Relaxed structures from a DFT study of these cases:
- the reaction Si* + F* + NH3(g) → Si(NH2)* + HF(g) at a top Si atom (originally bonded to 3 N and 1 F) on β-Si3N4(0001) with 6.0 F and 6.0 NH per nm²
- a top Si atom (originally bonded to 3 N and 1 F) carrying 1 NH2 (the surface has 1 F fewer) on β-Si3N4(0001) with 6.0 F and 6.0 NH per nm²

They can include metastable forms and reference structures, such as a clean host or a free molecule. Learned potentials proposed many of the starting structures, and made any amorphous part.

A slab (F8H29N61Si45), relaxed in r2SCAN+rVV10 with the first 60 atoms held:
143
Lattice="13.1581 0 0 -6.5791 11.3953 0 0 0 27.5" pbc="T T F"
H 10.907 0.976 6
H 6.859 1.361 6
H 1.971 1.461 6
H 4.328 4.775 6
H 0.28 5.159 6
H 8.55 5.26 6
H -2.251 8.573 6
H 6.859 8.958 6
H 1.971 9.058 6
H 4.546 1.866 6.36
H -0.657 2.727 6.36
H 9.269 3.005 6.359
H -2.033 5.664 6.36
H 5.922 6.525 6.36
H 2.689 6.803 6.359
H 4.546 9.463 6.36
H -0.657 10.323 6.36
H -3.89 10.602 6.359
N 8.772 0 7.197
Si 10.487 0.212 7.197
Si 7.731 1.379 7.197
Si 1.52 2.207 7.197
N -0.203 2.392 7.197
N 4.609 2.426 7.197
N 8.752 2.779 7.197
N 2.193 3.798 7.197
Si 3.908 4.011 7.197
Si 1.152 5.177 7.197
Si 8.099 6.006 7.197
N -1.97 6.225 7.197
N 6.376 6.191 7.197
N 2.173 6.577 7.197
N -4.386 7.597 7.197
Si -2.672 7.809 7.197
Si 7.731 8.975 7.197
Si 1.52 9.804 7.197
N -0.203 9.989 7.197
N 4.609 10.023 7.197
N -4.406 10.375 7.197
N 4.386 0 8.649
N 10.985 1.02 8.649
N 1.97 1.372 8.649
N 6.783 1.406 8.649
Si 5.059 1.591 8.649
Si -1.152 2.42 8.649
Si 9.251 3.586 8.649
N -2.193 3.799 8.649
N 4.406 4.818 8.649
N 0.203 5.205 8.649
N 8.549 5.171 8.649
Si -1.52 5.389 8.649
Si 5.427 6.218 8.649
Si 2.672 7.384 8.649
N 4.386 7.597 8.649
N -2.173 8.617 8.649
N 1.97 8.969 8.649
N 6.782 9.003 8.649
Si 5.059 9.188 8.649
Si -1.152 10.017 8.649
Si -3.908 11.183 8.649
Si 10.488 0.202 10.091
Si 7.738 1.384 10.091
Si 1.508 2.204 10.105
N -0.219 2.389 10.101
N 4.623 2.415 10.102
N 8.752 2.794 10.102
N 2.194 3.794 10.108
Si 3.91 3.998 10.092
Si 1.161 5.179 10.092
Si 8.089 6.011 10.092
N -1.959 6.215 10.104
N 6.361 6.189 10.104
N 2.178 6.589 10.103
N -4.386 7.599 10.107
Si -2.669 7.799 10.091
Si 7.741 8.986 10.092
Si 1.51 9.807 10.092
N -0.218 9.984 10.104
N 4.62 10.012 10.104
N -4.4 10.393 10.103
N 2.193 11.394 10.103
N 10.946 1.03 11.533
N 6.793 1.368 11.534
N 4.377 4.824 11.535
N 0.214 5.167 11.535
N 8.57 5.197 11.536
N -2.205 8.622 11.537
N 1.994 8.993 11.535
N 6.795 8.98 11.539
N 1.977 1.39 11.557
Si 5.078 1.59 11.569
Si -1.167 2.412 11.562
Si 9.24 3.602 11.567
Si -1.501 5.384 11.567
Si 5.417 6.205 11.57
Si 2.664 7.397 11.57
Si 5.075 9.187 11.571
Si -1.161 10.003 11.57
Si -3.915 11.205 11.571
N 4.386 -0.001 11.677
N 10.958 3.801 11.663
N 4.386 7.598 11.675
N -0.155 2.369 12.931
N 4.623 2.501 12.943
N 8.684 2.744 12.943
N 6.438 6.158 12.945
N -1.961 6.293 12.946
N 2.107 6.535 12.942
N -0.14 9.948 12.945
N 4.612 10.1 12.945
N -4.449 10.326 12.949
Si 10.462 0.233 12.977
Si 7.723 1.351 12.981
Si 1.537 2.192 13.039
Si 3.886 4.023 12.976
Si 1.152 5.135 12.979
Si 8.124 6.012 12.982
Si -2.688 7.819 12.977
Si 7.733 8.94 12.978
Si 1.547 9.814 12.979
N 8.771 0 13.132
N 2.198 3.79 13.141
N -4.381 7.59 13.138
H -3.835 10.473 13.742
H 4.482 1.92 13.762
H -0.635 2.573 13.798
H 9.114 3.038 13.811
H -1.932 5.768 13.811
H 5.968 6.382 13.813
H 2.552 6.815 13.807
H 4.617 9.568 13.807
H -0.6 10.213 13.807
F 4.346 4.873 14.249
F 10.925 1.065 14.258
F 6.772 1.323 14.259
F 0.193 5.122 14.256
F 8.619 5.192 14.256
F -2.239 8.671 14.251
F 6.778 8.932 14.257
F 2.05 8.995 14.252
N 2.062 1.395 14.467
H 1.553 0.575 14.761
H 2.203 2.015 15.253

A slab (F8H29N61Si45), relaxed in r2SCAN+rVV10 with the first 60 atoms held:
143
Lattice="13.1581 0 0 -6.5791 11.3953 0 0 0 27.5" pbc="T T F"
H 10.907 0.976 6
H 6.859 1.361 6
H 1.971 1.461 6
H 4.328 4.775 6
H 0.28 5.159 6
H 8.55 5.26 6
H -2.251 8.573 6
H 6.859 8.958 6
H 1.971 9.058 6
H 4.546 1.866 6.36
H -0.657 2.727 6.36
H 9.269 3.005 6.359
H -2.033 5.664 6.36
H 5.922 6.525 6.36
H 2.689 6.803 6.359
H 4.546 9.463 6.36
H -0.657 10.323 6.36
H -3.89 10.602 6.359
N 8.772 0 7.197
Si 10.487 0.212 7.197
Si 7.731 1.379 7.197
Si 1.52 2.207 7.197
N -0.203 2.392 7.197
N 4.609 2.426 7.197
N 8.752 2.779 7.197
N 2.193 3.798 7.197
Si 3.908 4.011 7.197
Si 1.152 5.177 7.197
Si 8.099 6.006 7.197
N -1.97 6.225 7.197
N 6.376 6.191 7.197
N 2.173 6.577 7.197
N -4.386 7.597 7.197
Si -2.672 7.809 7.197
Si 7.731 8.975 7.197
Si 1.52 9.804 7.197
N -0.203 9.989 7.197
N 4.609 10.023 7.197
N -4.406 10.375 7.197
N 4.386 0 8.649
N 10.985 1.02 8.649
N 1.97 1.372 8.649
N 6.783 1.406 8.649
Si 5.059 1.591 8.649
Si -1.152 2.42 8.649
Si 9.251 3.586 8.649
N -2.193 3.799 8.649
N 4.406 4.818 8.649
N 0.203 5.205 8.649
N 8.549 5.171 8.649
Si -1.52 5.389 8.649
Si 5.427 6.218 8.649
Si 2.672 7.384 8.649
N 4.386 7.597 8.649
N -2.173 8.617 8.649
N 1.97 8.969 8.649
N 6.782 9.003 8.649
Si 5.059 9.188 8.649
Si -1.152 10.017 8.649
Si -3.908 11.183 8.649
Si 10.488 0.202 10.091
Si 7.738 1.384 10.091
Si 1.508 2.204 10.105
N -0.219 2.387 10.101
N 4.624 2.415 10.102
N 8.752 2.794 10.102
N 2.194 3.794 10.108
Si 3.91 3.998 10.092
Si 1.161 5.179 10.092
Si 8.089 6.011 10.092
N -1.956 6.216 10.104
N 6.361 6.189 10.104
N 2.176 6.59 10.103
N -4.386 7.599 10.107
Si -2.669 7.799 10.092
Si 7.74 8.986 10.092
Si 1.51 9.806 10.092
N -0.218 9.981 10.104
N 4.623 10.013 10.104
N -4.403 10.394 10.103
N 2.193 11.394 10.103
N 10.946 1.03 11.534
N 6.793 1.369 11.534
N 4.377 4.824 11.535
N 0.215 5.167 11.535
N 8.57 5.197 11.536
N -2.205 8.622 11.537
N 1.994 8.993 11.536
N 6.795 8.979 11.54
N 1.977 1.39 11.557
Si 5.078 1.59 11.569
Si -1.167 2.411 11.563
Si 9.24 3.602 11.568
Si -1.5 5.385 11.568
Si 5.417 6.205 11.57
Si 2.663 7.397 11.57
Si 5.076 9.187 11.571
Si -1.161 10.003 11.57
Si -3.915 11.205 11.571
N 4.386 -0.001 11.676
N 10.958 3.801 11.663
N 4.386 7.597 11.674
N -0.155 2.37 12.931
N 4.623 2.5 12.943
N 8.685 2.743 12.943
N 6.439 6.158 12.945
N -1.961 6.293 12.946
N 2.107 6.535 12.942
N -0.14 9.949 12.946
N 4.612 10.099 12.945
N -4.449 10.326 12.949
Si 10.462 0.232 12.977
Si 7.723 1.35 12.982
Si 1.537 2.192 13.04
Si 3.886 4.023 12.976
Si 1.152 5.135 12.979
Si 8.124 6.012 12.982
Si -2.688 7.819 12.978
Si 7.733 8.939 12.978
Si 1.547 9.814 12.979
N 8.771 0 13.132
N 2.198 3.79 13.141
N -4.381 7.59 13.138
H -3.837 10.474 13.743
H 4.477 1.919 13.761
H -0.634 2.58 13.798
H 9.122 3.031 13.81
H -1.936 5.767 13.811
H 5.969 6.385 13.813
H 2.555 6.812 13.807
H 4.611 9.566 13.806
H -0.6 10.217 13.807
F 4.345 4.874 14.249
F 10.924 1.066 14.258
F 6.772 1.322 14.259
F 0.193 5.122 14.256
F 8.62 5.192 14.257
F -2.239 8.671 14.252
F 6.778 8.931 14.258
F 2.051 8.995 14.252
N 2.063 1.395 14.467
H 1.553 0.575 14.761
H 2.203 2.015 15.254
